* rhombohedral aluminum titanium vanadium oxide Al₂TiVO₆ (R3̄, no. 148): r²SCAN net magnetization 0.0 μB/atom
* hexagonal intermetallic YMnNi₂Al₂ (P6/mmm, no. 191): GGA-PBE maximum on-site magnetic moment 2.91 Bohr magnetons, μ0M 0.35 T, abs(P(EF)) 4 %, energy gain of the FM state over the most stable alternative spin configuration 47 meV per magnetic atom
* tetragonal PaNTe (P4/nmm, no. 129): GGA-PBE formation energy from the elements -1.5 eV per atom
* hexagonal rubidium copper fluoride RbCuF₄ (P6̄2m, no. 189): r²SCAN net magnetization 0.0 μB/atom
* monoclinic aluminium orthoborate (AlBO₃) (C2/m, no. 12): r²SCAN density 3.79 g/cc, E_hull (compound itself excluded from the hull) 82 meV per atom, cohesion energy 6.54 eV per atom
* monoclinic NaYSi₂O₄(OH)₄ (P2₁, no. 4): r2SCAN+rVV10 cell volume per atom 9 Å3/atom
* Mn2AsBr (R-3m): r2SCAN+U+rVV10 density 4.25 g/cc
* tetragonal lutetium oxide bromide (LuOBr) (P4/nmm, no. 129): r2SCAN+D4 theoretical monolayer Eg,dir − Eg 0.00 eV, monolayer ionization potential 7.54 eV, vacuum level offset ΔE_vac between the two sides of an isolated layer 0.00 eV, theoretical bandgap difference ΔEg (isolated layer minus bulk crystal) 0.24 eV, net magnetic moment per unit area of a freestanding monolayer 0 μB per nm²
* monoclinic calcium chromium oxide Ca₃Cr₂O₆ (C2/m, no. 12): r2SCAN+U cell volume per atom 12 Å3/atom
* rhombohedral thallium silver iodide Tl₂AgI₃ (R3̄, no. 148): r2SCAN+rVV10 shear elastic modulus 9 GPa, Young's modulus 24 GPa
* BaSbBr (Pnma): GGA-PBE formation energy from the elements -1.5 eV per atom
* trigonal BaAlO(BO₃) (P3, no. 143): r²SCAN shear elastic modulus 24 GPa, Young's modulus 62 GPa